First-principles data

When the ZrPS (1 0 0) surface [P4/nmm] (d_slab = 3.6 Å) is calculated with DFT-PBEsol, the electronic DOS in a window of about ±0.2 eV centered on the Fermi energy is 0.998 states/eV per atom.
When the Sc₄RhNi₂ (0001) surface [R3̄m] (d_slab = 21.6 Å) is calculated with DFT-HSE06, the electronic DOS in a window of about ±0.2 eV centered on the Fermi energy is 0.385 states/eV per atom.
When a (100)-oriented slab of Zr₂AlSi₂ (approximately 8 Å thick, indexed in the ordered unit cell, with Sn on the outermost Al sites) is calculated with DFT-HSE06, the electronic DOS in a window of about ±0.2 eV centered on the Fermi energy is 0.323 states/eV per atom.
When the FePd₂Zn (1 1 0) surface [P4/mmm] (d_slab = 7.8 Å) is calculated with DFT-r2SCAN, the electronic DOS in a window of about ±0.2 eV centered on the Fermi energy is 0.504 states/eV per atom, the electron spin polarization in an energy window around EF is -61.58 % and the maximum spin magnetic moment on a single atom is 3.342 μB.
When the PtPdAgB (112̄0) surface [R3m] (d_slab = 7.7 Å) is calculated with DFT-PBEsol, the electronic DOS in a window of about ±0.2 eV centered on the Fermi energy is 0.347 states/eV per atom.
We ran DFT-r2SCAN on a (001)-oriented slab of Ti₃SiC (approximately 12 Å thick, indexed in the ordered unit cell, with Ta on the outermost Ti sites) and found that its electronic DOS in a window of about ±0.2 eV centered on the Fermi energy is 0.562 states/eV per atom.
When the ordered Hf₀.₅Ti₀.₅N (112̄0) surface [R3̄m] (d_slab = 6.2 Å) is calculated with DFT-HSE06, the electronic DOS in a window of about ±0.2 eV centered on the Fermi energy is 0.405 states/eV per atom.
When the Sr₂Pd₂Bi₃ (1 0 0) surface [C2/m] (d_slab = 10.6 Å) is calculated with r2SCAN+SOC, the electronic DOS in a window of about ±0.2 eV centered on the Fermi energy is 0.296 states/eV per atom.
When the (110) surface of RuPt [P4/mmm] (5.7 Å film) is calculated with vdW-DF-cx, the electronic DOS in a window of about ±0.2 eV centered on the Fermi energy is 1.404 states/eV per atom.
We ran vdW-DF3-opt2 on Hf₃Te₂ [I4/mmm] and found that its electronic DOS in a window of about ±0.2 eV centered on the Fermi energy is 0.564 states/eV per atom.
When the La₃Pd₂Ag (112̄0) surface [R3̄c] (d_slab = 7.7 Å) is calculated with vdW-DF2 (remark: doubtful: the cells may differ in a second way, such as a distortion that only some of them made, so their differences needn't come from the stated change), the electronic DOS in a window of about ±0.2 eV centered on the Fermi energy is 1.125 states/eV per atom.
When the Co₄Zn (1 1 0) surface [I4/m] (d_slab = 3.9 Å) is calculated with WC, the electronic DOS in a window of about ±0.2 eV centered on the Fermi energy is 1.181 states/eV per atom, the electron spin polarization in an energy window around EF is -74.22 % and the maximum spin magnetic moment on a single atom is 1.803 μB.
When Hf₃Pd₅ [P4/mmm] is calculated with DFT-r2SCAN, the electronic DOS in a window of about ±0.2 eV centered on the Fermi energy is 0.468 states/eV per atom.
We ran PBEsol+SOC on the FeCo₄ (0001) surface [R3̄m] (d_slab = 4.0 Å) and found that its electronic DOS in a window of about ±0.2 eV centered on the Fermi energy is 1.347 states/eV per atom, its maximum spin magnetic moment on a single atom is 2.744 μB and its largest magnitude of the atomic orbital moment μL is 0.102 μB.
When the Pd₇InGe₂ (1 0 0) surface [I4/mmm] (d_slab = 6.0 Å) is calculated with DFT-r2SCAN (remark: doubtful), the electronic DOS in a window of about ±0.2 eV centered on the Fermi energy is 0.346 states/eV per atom.
We ran vdW-DF2 on the (101) surface of Ti2VGe2 [P4/mbm] (10.8 Å film) and found that its electronic DOS in a window of about ±0.2 eV centered on the Fermi energy is 0.787 states/eV per atom.
When the TiV₅ (1 0 0) surface [Cmmm] (d_slab = 10.8 Å) is calculated with DFT (LDA), the electronic DOS in a window of about ±0.2 eV centered on the Fermi energy is 1.700 states/eV per atom.
We ran DFT (LDA) on TiNbAu [P4/nmm] and found that its electronic DOS in a window of about ±0.2 eV centered on the Fermi energy is 0.936 states/eV per atom.
When the (110) surface of CaScZnGa [F-43m] (4.9 Å film) is calculated with DFT-r2SCAN, the electronic DOS in a window of about ±0.2 eV centered on the Fermi energy is 0.658 states/eV per atom.
When HfAu₅ [C2/m] is calculated with HSE12s, the electronic DOS in a window of about ±0.2 eV centered on the Fermi energy is 0.363 states/eV per atom.
We ran DFT-PBEsol on the Ti₄InSnC₂ (112̄0) surface [P6̄m2] (d_slab = 7.8 Å) and found that its electronic DOS in a window of about ±0.2 eV centered on the Fermi energy is 0.672 states/eV per atom.
When TaRuRhGa [I4̄m2] is calculated with DFT-PBEsol, the electronic DOS in a window of about ±0.2 eV centered on the Fermi energy is 0.282 states/eV per atom, the mean Fermi velocity ⟨vF⟩ is 6.347 10⁵ m/s, the shear modulus (VRH average) is 100.9 GPa, the E_VRH is 267.2 GPa, the second-order elastic constant C11 is 341.1 GPa and the second-order elastic constant C12 is 205.8 GPa.
We ran r2SCAN+rVV10 on the NiSi₂P₃ (1 0 0) surface [Imm2] (d_slab = 3.5 Å) (remark: doubtful) and found that its electronic DOS in a window of about ±0.2 eV centered on the Fermi energy is 0.421 states/eV per atom.
We ran DFT-HSE06 on the (110) surface of MgZrAg [P4/nmm] (11.6 Å film) and found that its electronic DOS in a window of about ±0.2 eV centered on the Fermi energy is 0.588 states/eV per atom.